Computed values

| Crystal | Space group | Method | Computed VBM–CBM gap [eV] |
|---|---|---|---|
| CuSc3GeS7 | R-3 | DFT (r2SCAN) | 1.24 |
| Fe5GaGe2 | I4/mmm | DFT (r2SCAN) | 0.00 |